monoclinic hafnium(IV) oxide (space group P2₁/c), point defect Lu_{Hf}, charge +1, spin 1, about C1 symmetry, nucleus: Hf with 7 O at 2.04 to 2.23 Å, 2.14 Å from the atom with the most spin; r²SCAN on HSE06 geometries (remark: a lower, rearranged state exists); N↑ − N↓ in the atom's Voronoi cell: -0.015 electrons